| Formula | Case | Theory | Remark | Result |
|---|---|---|---|---|
| O vacancy with added H near the amorphous HfO₂/amorphous SiO₂ interface | 1.2 Å into the amorphous HfO2 from interface 1 | DFT (r2SCAN) | one site in one model; a metastable level in HSE06; the glass itself may hold the carrier; the passivant doesn't stay bonded at the defect; includes a wider rearrangement of the stack; the same calculation in HSE06 missed its lab check | (+3/+2) charge transition level above the VBM of amorphous HfO₂ 3.80 eV |
| interstitial-type H defect near the boundary of non-crystalline HfO₂ on non-crystalline Al₂O₃ | 4.5 Å into the amorphous HfO2 from interface 2, bonded to 1 O at charge +1, bonded to 2 Hf at charge -1 | DFT (r2SCAN) | one site in one model; not converged with the cell's size; the same calculation in HSE06 missed its lab check | (+1/-1) charge transition level above the VBM of amorphous HfO₂ 2.58 eV |